monoclinic barium magnesium disilicate by HSE06 => theoretical direct band gap 6.40 eV, theoretical energy gap including spin-orbit interaction 6.25 eV; vs experiment: Ba2MgSi2O7 (phase not stated): band gap 7.44 eV (approximate, host of Eu-doped phosphor, photoluminescence excitation)
orthorhombic PaO2I (Cmcm) by r2SCAN+rVV10 => theoretical direct band gap 1.87 eV, theoretical energy gap including spin-orbit interaction 1.55 eV
NiInIO6 (P42nm) by HSE06 => theoretical direct band gap 2.57 eV, theoretical energy gap including spin-orbit interaction 2.54 eV
monoclinic zinc aluminum oxide ZnAl4O7 (C2/c) by GW (G0W0 from r2SCAN) => theoretical direct band gap 7.24 eV, Z factor at the valence band edge 0.80, QP renormalization factor Z_CBM 0.86, theoretical energy gap including spin-orbit interaction 7.24 eV, theoretical direct band gap with SOC 7.24 eV
trigonal W3MoSe4S4 (P3m1) by HSE06 => theoretical direct band gap 1.27 eV, theoretical energy gap including spin-orbit interaction 0.97 eV, theoretical direct band gap with SOC 0.97 eV
C12H17PS (P1) by r2SCAN+rVV10 => theoretical direct band gap 3.63 eV
tetragonal nickel niobium oxide NiNbO4 (I4_1md) by r2SCAN+U => theoretical direct band gap 1.01 eV
triclinic SeF (P1) by HSE06 => theoretical direct band gap 2.65 eV, theoretical energy gap including spin-orbit interaction 2.44 eV, theoretical direct band gap with SOC 2.52 eV